compound	symmetry	theory	result
Zr-Ni-Ir compound ZrNiIr	P6_3/mmc	DFT-r2SCAN	unscreened Drude plasma energy 4.44 eV; lowest unscreened intraband plasma energy over electric-field directions 4.18 eV; solar absorptivity of the opaque material 45 %; luminous transmittance of a 10 nm thick film 21 %; average interband ε₂ between 800 and 2500 nm 25
NaNp2Cl8	P-1	r2SCAN+rVV10	m_e* (DOS) 5.9 m₀; effective density of states at the conduction band edge at 300 K 3.6e+20 per cm³; energy separation to the next conduction band of the same spin 0.96 eV; energy distance to the bottom of the conduction band of opposite spin 1.87 eV; m_h* (DOS) 16 m₀; N_v at 300 K 1.6e+21 per cm³
C5H5Cl2CuNO	P2_1/c	r2SCAN+rVV10	magnitude of C_Q(Cu) 67.9 MHz; highest Cu NQR frequency 38.1 MHz; main component V_zz of the EFG tensor at O 24.8 ×10²¹ V/m²; O quadrupolar asymmetry parameter η_Q 0.65; magnitude of C_Q(O) 15.3 MHz; highest O NQR frequency 4.30 MHz
C6H10N2O2	P-1	r2SCAN+rVV10	conduction-band effective mass at 8° from [01−1] 1.9 m₀; conduction-band effective mass at 13° from [011] 5.8 m₀; electron effective mass m* along a direction tilted 12° from the reciprocal axis a* 17 m₀